Calculations on RhSbS3 (space group Pnma) (at 600 K) with r2SCAN yield a κ_L along a of 1.2 W m-1 K-1, a phonon thermal conductivity along b of 5.3 W m-1 K-1 and a κ_lat (c axis) of 1.0 W m-1 K-1.
Calculations on PdSiSe3 (space group C2/m) (at T = 300 K) with r2SCAN+rVV10 yield a lattice contribution to the thermal conductivity of 8.9 W m-1 K-1, a lattice thermal conductivity κ_pure of isotopically pure material of 9.5 W m-1 K-1, a lattice thermal conductivity κ_L for 100 nm grains of 5.7 W m-1 K-1, a thermal diffusivity α (lattice only) of 5.7 mm²/s, a C_V per unit volume of 1.58 MJ/(m³ K) and a mode-heat-capacity-weighted average anharmonic linewidth as a percentage of frequency of 0.74.
With r2SCAN+U, we obtain for RbV(SO4)2 (space group R-3) (at T = 300 K) a κ_L along a of 2.9 W m-1 K-1, a phonon thermal conductivity along b of 2.9 W m-1 K-1 and a κ_lat (c axis) of 0.97 W m-1 K-1.
With r2SCAN, we obtain for TiTaC2 (space group P4/mmm) (at T = 600 K) (remark: metallic, and in good metals electrons carry most of the heat; by r2SCAN, their part is 49 W/(m K) at 300 K; the lattice part leaves out scattering by electrons, so may be too high) a κ_L along a of 18 W m-1 K-1, a phonon thermal conductivity along b of 18 W m-1 K-1 and a κ_lat (c axis) of 11 W m-1 K-1.
Calculations on Mg2MnAl3S8 (space group R-3m) (at 300 K) with r2SCAN (remark: metallic, and in good metals electrons carry most of the heat; the lattice part leaves out scattering by electrons, so may be too high) yield a κ_L along a of 6.3 W m-1 K-1, a phonon thermal conductivity along b of 6.3 W m-1 K-1 and a κ_lat (c axis) of 5.8 W m-1 K-1.
With r2SCAN+rVV10, we obtain for ThOTe (space group P4/nmm) (at T = 600 K) a lattice contribution to the thermal conductivity of 2.6 W m-1 K-1, a lattice thermal conductivity κ_pure of isotopically pure material of 2.6 W m-1 K-1, a lattice thermal conductivity κ_L for 100 nm grains of 2.2 W m-1 K-1, a thermal diffusivity α (lattice only) of 1.4 mm²/s, a C_V per unit volume of 1.86 MJ/(m³ K) and a mode-heat-capacity-weighted average anharmonic linewidth as a percentage of frequency of 3.9.
Calculations on MgZr2O5 (space group Cmcm) (at T = 300 K) with r2SCAN yield a κ_L along a of 10 W m-1 K-1, a phonon thermal conductivity along b of 8.1 W m-1 K-1 and a κ_lat (c axis) of 10 W m-1 K-1.
Calculations on FeB2O4 (space group P-1) (at T = 600 K) with r2SCAN+U yield a lattice contribution to the thermal conductivity of 7.1 W m-1 K-1, a lattice thermal conductivity κ_pure of isotopically pure material of 7.3 W m-1 K-1, a lattice thermal conductivity κ_L for 100 nm grains of 6.1 W m-1 K-1, a thermal diffusivity α (lattice only) of 1.7 mm²/s, a C_V per unit volume of 4.21 MJ/(m³ K) and a mode-heat-capacity-weighted average anharmonic linewidth as a percentage of frequency of 2.5.